Calculations on MgIrZnSi [#187] with DFT-r2SCAN yield a C_abs/V of a small sphere in water (400–700 nm) of 14 μm²/μm³ and a C_abs/V of a small sphere in water (700–1350 nm) of 5.2 μm²/μm³. With DFT-r2SCAN, we obtain for Ca₂Co₁₂P₇ [#174] a C_abs/V of a small sphere in water (400–700 nm) of 15 μm²/μm³ and a C_abs/V of a small sphere in water (700–1350 nm) of 4.3 μm²/μm³.